{"compound": "barium platinum phosphide Ba4PtP", "space_group": "C2/c, no. 15", "system": "(001) slab, t_film = 12.7 Å", "method": "PBEsol", "surface energy [J/m²]": 0.3}
{"compound": "In8N3As5", "space_group": "Pmm2", "system": "Si substituting for As (site 1 of 3), 1 in 10", "method": "HSE06", "remark": "doubtful: it includes the strain energy of another functional's geometry", "substitution energy [eV]": 1.8}